Computed values

crystal  symmetry  case  method  remark  result
gas-phase reaction PCl3 + NH3 → PCl2(NH2) + HCl  -  -  ωB97M-V//PBE0-D3(BJ)  not checked against measurements; the barrier from the reactants' complex may be much higher  single-step enthalpy of the transition state relative to separated reactants at 298 K 37.4 kJ mol⁻¹; apparent Gibbs free energy barrier of the single step at 298 K and 1 bar, relative to infinitely separated reactants 81 kJ mol⁻¹; apparent Gibbs free energy barrier of the single step at 500 K and 1 bar, relative to infinitely separated reactants 111 kJ mol⁻¹; apparent Gibbs free energy barrier of the single step at 700 K and 1 bar, relative to infinitely separated reactants 141 kJ mol⁻¹
the gas-phase dissociative electron attachment e⁻ + InCl2(NSi2H6) → InCl(NSi2H6) + Cl⁻  -  -  B2GP-PLYP-D3(BJ)//ωB97X-D3(BJ)  not checked against measurements  thermodynamic threshold (T = 0 K) 0.23 eV
amorphous Ga-Zn oxide (Ga:Zn = 1:5)  -  Zn atom (bonded to 4 O; to 3 O without the defect; 3.24 Å from the defect) at an O vacancy holding one H (charge +1; as H on metal; the missing O was bonded to 4 Zn; nearest metals Zn at 1.7 Å, Zn at 2.1 Å, Zn at 2.8 Å, Zn at 3.2 Å and Zn at 3.6 Å)  r2SCAN  such values missed their lab check; a learned potential made the glass; includes a lasting rearrangement of the glass  C_Q(⁶⁷Zn) -33.1 MHz; electric field gradient asymmetry parameter 0.87
the aqueous cleavage of the Ge-Si bond of GeH2(SiH3)-SiH3 (a cluster model of SiGe) by water  -  3 further explicit waters, in pure water, direct path with no adduct  ωB97M-V/SMD//B3LYP-D4  this method missed its lab check; ωB97M-V's barriers for Ge and SiGe are far above those from measured etch rates  gas-phase electronic energy term in the Gibbs free energy barrier ΔG‡ at 25 °C 234.1 kJ mol⁻¹; solvation part of ΔG$_{act}$ (continuum model, T = 25 °C) -74.3 kJ mol⁻¹; ZPE contribution to ΔG‡ at 25 °C -2.9 kJ mol⁻¹; thermal enthalpy contribution to ΔG‡ at 25 °C 3.2 kJ mol⁻¹; activation entropy term −TΔS‡ at 25 °C 34.3 kJ mol⁻¹
gas-phase dissociation ZnEtCl⁻ → ZnEt + Cl⁻  -  -  ωB97M-V//ωB97X-D3(BJ)  not checked against measurements  ΔE$_{diss}$(0 K) 1.27 eV
TiSi2  Fddd  interstitial Ga  PBEsol on r²SCAN geometries  not checked against measurements; it pushes an atom of Si off its site  heat of solution of Ga from bulk gallium 2.88 eV
[Cu(C$_4$H$_4$O$_5$)(H$_2$O)$_5$] in water  -  octahedral, doublet, ligand bound by 1 carboxyl O, protonated at alcohol O; ligand, in any protonation state: L-malate  ωB97M-V/SMD//B3LYP-D4 with no outer waters  -  Cu–O(carboxyl) Wiberg bond index 0.23; Cu–O$_w$ Wiberg bond index (min) 0.07; largest Wiberg index between copper and any aqua ligand 0.19
one In dopant at a first-layer Rh lattice site of the Rh(110) slab  -  -  RPBE on rescaled rev-vdW-DF2 geometries  the same calculation in rev-vdW-DF2 missed its lab check on pure metals  substitutional impurity formation energy (μ_In set by gaseous InH$_3$ minus 3/2 H$_2$, μ_Rh by bulk solid Rh) -3.43 eV; seg. energy (ref. like site at depth 5.2 Å, negative favors this site) -1.54 eV
gas-phase ion-pair formation e⁻ + GaH3(NCMe) → GaH2(NCMe)⁺ + H⁻ + e⁻  -  NCMe: acetonitrile  PBE0-D3(BJ)//ωB97X-D3(BJ)  not checked against measurements  thermodynamic threshold (T = 0 K) 8.10 eV
otherwise H-saturated Ge(110) surface  -  band of the rock of SiH3 bonded to Ge (2 modes per cell) at the reacting site before the step SiH3* → SiH* + H2(g) (at two bonded surface atoms (Ge-SiH3 and Ge-H)), lateral cell size 1.4 nm²  rev-vdW-DF2  -  intensity-weighted band centre (harmonic) 474 cm⁻¹
gaseous AlH2(NHtBu)  -  name: (tert-butylamido)dihydridoaluminium  ωB97M-V without VV10//ωB97X-D3(BJ)  not checked against measurements  orientationally averaged static electronic polarizability 13.2 Å³
solid Mo(C4H6)3 (C4H6 has SMILES C=CC=C)  -  molecular crystal, sp. gr. P63/m, Z$_{prim}$ = 2, one ordered configuration of the disordered crystal  rev-vdW-DF2  this method missed its lab check on differences between like compounds; this functional's sublimation energies depend on the pseudopotentials  sublimation energy excluding zero-point and thermal contributions 96.0 kJ mol⁻¹; heat of sublimation at 298 K 91.2 kJ mol⁻¹; rigid-molecule static sublimation energy (in-crystal molecular geometry) 96.8 kJ mol⁻¹; single-molecule energy change on optimisation in vacuo from the solid-state geometry -0.9 kJ mol⁻¹